Simulation summary

crystal; system; functional; remark; result
amorphous In-Ga-Zn oxide (In:Ga:Zn = 5:1:6); "In atom (bonded to 6 O; to 5 O without the defect; 3.78 Å from the defect) at an O vacancy with one H 2.5 Å away (charge -1; as H on metal; the missing O was bonded to 3 In; the metals nearest to the vacant site are In at 1.9 Å, In at 2.2 Å, In at 2.4 Å, In at 2.5 Å and Ga at 3.6 Å)"; LAK on r²SCAN geometries; "such values missed their lab check, which had only other elements; a learned potential made the glass; it may ionize in a larger cell; metals trap two of the electrons, and in HSE06 such forms are almost never as stable as charge +1; includes a lasting rearrangement of the glass"; ¹¹⁵In quadrupolar coupling constant C_Q -123 MHz
amorphous In-Zn-O with In:Zn = 5:1; "In atom (bonded to 6 O; 3.60 Å from the defect) at an O vacancy (charge +2; the missing O was bonded to 3 In; nearest metals In at 2.3 Å, In at 2.5 Å, In at 3.2 Å, In at 3.6 Å and In at 3.7 Å)"; r2SCAN; "such values missed their lab check, which had only other elements; a learned potential made the glass; includes a lasting rearrangement of the glass"; "¹¹⁵In quadrupolar coupling constant C_Q 138 MHz; EFG tensor asymmetry 0.65"
amorphous In-Zn-O with In:Zn = 1:1; "In atom (bonded to 6 O; 3.56 Å from the defect) at an O vacancy (charge +2; the missing O was bonded to 2 In and 2 Zn; nearest metals Zn at 2.1 Å, In at 2.3 Å, Zn at 2.5 Å, In at 3.0 Å and In at 3.6 Å)"; HSE06 on r²SCAN geometries; "such values missed their lab check, which had only other elements; a learned potential made the glass; includes a lasting rearrangement of the glass"; ¹¹⁵In quadrupolar coupling constant C_Q 199 MHz
amorphous In-Ga-Zn oxide (In:Ga:Zn = 1:3:2); "In atom (bonded to 6 O; 2.78 Å from the defect) at interstitial H (charge -1; as a hydroxyl; nearest metals Ga at 2.3 Å, Zn at 2.4 Å, Zn at 2.7 Å, In at 2.8 Å and Ga at 2.8 Å)"; r2SCAN; "such values missed their lab check, which had only other elements; a learned potential made the glass; metals trap two of the electrons, and in HSE06 such forms are almost never as stable as charge +1; includes a lasting rearrangement of the glass"; "¹¹⁵In quadrupolar coupling constant C_Q 213 MHz; EFG tensor asymmetry 0.62"
amorphous In-Ga-O with In:Ga = 1:1; "In atom (bonded to 6 O; to 5 O without the defect; 3.82 Å from the defect) at interstitial H (charge -1; as H on metal; nearest metals Ga at 1.8 Å, In at 2.1 Å, In at 2.3 Å, In at 3.0 Å and Ga at 3.3 Å)"; LAK on r²SCAN geometries; "such values missed their lab check, which had only other elements; a learned potential made the glass; usually not the lowest form at this charge"; ¹¹⁵In quadrupolar coupling constant C_Q 325 MHz
amorphous In-Zn-O with In:Zn = 1:2; In atom (bonded to 5 O at 2.10 to 2.33 Å), pristine, quenched model 5; r²SCAN with semicore states; "such values missed their lab check, which had only other elements; a learned potential made the glass"; ¹¹⁵In quadrupolar coupling constant C_Q -152 MHz
amorphous 3:2:1 indium-gallium-zinc oxide; "In atom (bonded to 6 O; 2.74 Å from the defect) at interstitial H (charge -1; as a hydroxyl; nearest metals Ga at 2.4 Å, Ga at 2.5 Å, Zn at 2.5 Å, In at 2.7 Å and In at 2.7 Å)"; HSE06 on r²SCAN geometries; "such values missed their lab check, which had only other elements; a learned potential made the glass; it may ionize in a larger cell; metals trap two of the electrons, and in HSE06 such forms are almost never as stable as charge +1"; ¹¹⁵In quadrupolar coupling constant C_Q 162 MHz
amorphous In-Ga-O with In:Ga = 2:1; "In atom (bonded to 6 O; 3.98 Å from the defect) at an O vacancy holding one H (charge -1; as H on metal; the missing O was bonded to 4 In; nearest metals In at 2.1 Å, In at 2.2 Å, In at 2.3 Å, In at 2.4 Å and Ga at 2.7 Å)"; HSE06 on r²SCAN geometries; "such values missed their lab check, which had only other elements; a learned potential made the glass; it may ionize in a larger cell; metals trap two of the electrons, and in HSE06 such forms are almost never as stable as charge +1"; ¹¹⁵In quadrupolar coupling constant C_Q -197 MHz
In2O3 in the amorphous phase; "In atom (bonded to 4 O; 3.60 Å from the defect) at an O vacancy (charge 0; the missing O was bonded to 4 In; nearest metals In at 1.9 Å, In at 2.0 Å, In at 2.4 Å, In at 2.5 Å and In at 3.6 Å)"; HSE06 on r²SCAN geometries; "such values missed their lab check, which had only other elements; a learned potential made the glass; it may ionize in a larger cell"; ¹¹⁵In quadrupolar coupling constant C_Q 276 MHz
amorphous 2:1:2 indium-gallium-zinc oxide; "In atom (bonded to 6 O; 3.72 Å from the defect) at interstitial H (charge -1; as a hydroxyl; nearest metals In at 2.7 Å, Zn at 2.7 Å, Zn at 2.7 Å, Ga at 2.9 Å and Zn at 3.0 Å)"; HSE06 on r²SCAN geometries; "such values missed their lab check, which had only other elements; a learned potential made the glass; metals trap two of the electrons, and in HSE06 such forms are almost never as stable as charge +1; includes a lasting rearrangement of the glass; the sign means little, as η is near 1"; ¹¹⁵In quadrupolar coupling constant C_Q -292 MHz
amorphous 5:1:3 indium-gallium-zinc oxide; "In atom (bonded to 5 O; 3.86 Å from the defect) at interstitial H (charge -1; as H on metal; nearest metals Zn at 1.7 Å, In at 1.9 Å, Zn at 2.5 Å, Ga at 2.9 Å and In at 3.2 Å)"; HSE06 on r²SCAN geometries; "such values missed their lab check, which had only other elements; a learned potential made the glass; usually not the lowest form at this charge"; ¹¹⁵In quadrupolar coupling constant C_Q -288 MHz
amorphous In-Ga-O with In:Ga = 1:2; "In atom (bonded to 5 O; 3.08 Å from the defect) at an O vacancy holding two H (charge 0; as two H on metals; the missing O was bonded to 2 In and 1 Ga; nearest metals Ga at 1.9 Å, Ga at 2.7 Å, In at 2.9 Å, Ga at 3.2 Å and In at 3.3 Å)"; r2SCAN; "such values missed their lab check, which had only other elements; a learned potential made the glass"; "¹¹⁵In quadrupolar coupling constant C_Q 196 MHz; EFG tensor asymmetry 0.87"